{"compound": "orthorhombic HoCoGe₂", "space_group": "Cmcm", "method": "PET-OMat-S (machine-learned potential)", "volume [Å³ per atom]": 17.7}
{"compound": "tetragonal SrCo₂Ga₂", "space_group": "I4/mmm", "method": "SevenNet-0 (machine-learned potential)", "volume [Å³ per atom]": 18.0}
{"compound": "orthorhombic Mg₅VRh₆", "space_group": "Cmmm", "method": "N12", "volume [Å³ per atom]": 14.4}
{"compound": "Sc5NiAg4", "space_group": "P4/mmm", "method": "DFT-r2SCAN", "volume [Å³ per atom]": 19.0}